DFT results

| crystal | case | functional | remark | initial-state Zn 1s binding-energy shift (relative to its element's mean in the defect-free film) [eV] | initial-state Zn 1s binding-energy shift (relative to the same atom without the defect) [eV] |
|---|---|---|---|---|---|
| gallium zinc oxide (amorphous, 1 Ga per 5 Zn) | Zn atom (neighbours O at 1.87, 1.90 and 2.17 Å; H at 1.62 Å; nearest metal Zn at 2.95 Å; 1.62 Å from the defect) at an O vacancy holding one H (charge +1; as H on metal; the missing O was bonded to 1 Ga and 2 Zn; nearest metals Zn at 1.7 Å, Zn at 1.8 Å, Ga at 2.9 Å, Zn at 3.0 Å and Zn at 3.5 Å) | r2SCAN meta-GGA | not checked against measurements; a learned potential made the glass; without the cell's charged background, about 0.2 eV higher per unit of positive charge; with the core hole its sign may differ | 0.18 | 0.21 |
| amorphous Ga-Zn oxide (Ga:Zn = 1:2) | Zn atom (bonded to 4 O; 2.68 Å from the defect) at interstitial H (charge +1; as a hydroxyl; nearest metals Ga at 2.2 Å, Ga at 2.4 Å, Zn at 2.5 Å, Zn at 2.7 Å and Zn at 2.9 Å) | r2SCAN meta-GGA | not checked against measurements; a learned potential made the glass; without the cell's charged background, about 0.2 eV higher per unit of positive charge; with the core hole its sign may differ | 0.14 | 0.41 |
| indium zinc oxide (amorphous, 1 In per 3 Zn) | Zn atom (bonded to 5 O; 2.50 Å from the defect) at interstitial H (charge -1; as a hydroxyl; nearest metals Zn at 2.3 Å, Zn at 2.4 Å, Zn at 2.5 Å, Zn at 2.5 Å and Zn at 2.5 Å) | r2SCAN meta-GGA | not checked against measurements; a learned potential made the glass; it may ionize in a larger cell; metals trap two of the electrons, and in HSE06 such forms are almost never as stable as charge +1; without the cell's charged background, about 0.2 eV higher per unit of positive charge; with the core hole its sign may differ | -0.26 | 0.10 |
| amorphous In-Zn oxide (In:Zn = 1:1) | Zn atom (bonded to 4 O; 3.54 Å from the defect) at an O vacancy holding one H (charge +1; as H on metal; the missing O was bonded to 1 In and 3 Zn; nearest metals Zn at 2.0 Å, In at 2.2 Å, Zn at 2.3 Å, In at 3.0 Å and Zn at 3.1 Å) | r2SCAN meta-GGA | not checked against measurements; a learned potential made the glass; includes a lasting rearrangement of the glass; without the cell's charged background, about 0.2 eV higher per unit of positive charge; with the core hole its sign may differ | -0.41 | 0.01 |
| indium zinc oxide (amorphous, 1 In per 5 Zn) | Zn atom (bonded to 4 O; 3.04 Å from the defect) at an O vacancy with one H 3.5 Å away (charge -1; as H on metal; the missing O was bonded to 1 In and 3 Zn; the metals nearest to the vacant site are In at 1.6 Å, Zn at 1.9 Å, Zn at 2.6 Å, Zn at 2.6 Å and Zn at 3.0 Å) | r2SCAN meta-GGA | not checked against measurements; a learned potential made the glass; metals trap two of the electrons, and in HSE06 such forms are almost never as stable as charge +1; includes a lasting rearrangement of the glass; without the cell's charged background, about 0.2 eV higher per unit of positive charge; with the core hole its sign may differ | 0.51 | 0.03 |
| indium zinc oxide (amorphous, 1 In per 2 Zn) | Zn atom (bonded to 4 O; 2.36 Å from the defect) at two interstitial H from a split H2 (charge 0; as one H on metal and a hydroxyl; the metals nearest to either H are Zn at 1.6 Å, Zn at 2.4 Å, Zn at 2.4 Å, Zn at 2.5 Å and In at 2.6 Å) | r2SCAN meta-GGA | not checked against measurements; a learned potential made the glass; with the core hole its sign may differ | -0.11 | 0.04 |
| amorphous oxide with a metal composition of In:Ga:Zn = 1:3:6 | Zn atom (bonded to 4 O; 3.64 Å from the defect) at interstitial H (charge -1; as a hydroxyl; nearest metals Ga at 2.5 Å, Zn at 2.5 Å, In at 3.0 Å, In at 3.0 Å and Ga at 3.0 Å) | r2SCAN meta-GGA | not checked against measurements; a learned potential made the glass; it may ionize in a larger cell; metals trap two of the electrons, and in HSE06 such forms are almost never as stable as charge +1; without the cell's charged background, about 0.2 eV higher per unit of positive charge; with the core hole its sign may differ | -0.28 | -0.14 |
| amorphous In-Zn oxide (In:Zn = 2:1) | Zn atom (bonded to 4 O; 3.61 Å from the defect) at an O vacancy with one H 3.7 Å away (charge -1; as H on metal; the missing O was bonded to 1 In and 2 Zn; the metals nearest to the vacant site are Zn at 1.7 Å, In at 1.8 Å, Zn at 1.8 Å, Zn at 3.0 Å and In at 3.4 Å) | r2SCAN meta-GGA | not checked against measurements; a learned potential made the glass; it may ionize in a larger cell; metals trap two of the electrons, and in HSE06 such forms are almost never as stable as charge +1; without the cell's charged background, about 0.2 eV higher per unit of positive charge; with the core hole its sign may differ | -0.13 | 0.07 |
| amorphous oxide with a metal composition of In:Ga:Zn = 2:1:3 | Zn atom (bonded to 4 O; to 5 O without the defect; 2.30 Å from the defect) at an O vacancy (charge +2; the missing O was bonded to 1 Ga and 3 Zn; nearest metals Zn at 2.3 Å, Zn at 2.4 Å, Zn at 2.6 Å, Ga at 3.0 Å and Zn at 3.4 Å) | r2SCAN meta-GGA | not checked against measurements; a learned potential made the glass; without the cell's charged background, about 0.2 eV higher per unit of positive charge; with the core hole its sign may differ | 0.05 | 0.29 |